DFT results

| Crystal | Space group | System | Method | Remark | Segregation energy per Re atom from the bulk to the relaxed fracture surface (negative for an embrittler) [eV] | Relative shift of the relaxed separation work from the pure-crystal value [%] |
|---|---|---|---|---|---|---|
| molybdenum | Im3̄m, cubic | (100) cleavage with Re replacing Mo atoms at the fracture plane, rhenium sheet concentration 2.52/nm², equivalent to 1 in every 4 primitive planar cells, neutral supercell, split at an interlayer distance of 1.58 Å | r2SCAN+rVV10 on r2SCAN geometries | the same calculation in r2SCAN missed its lab check; r2SCAN probably overstates the clean faces' magnetism | 0.13 | 0.7 |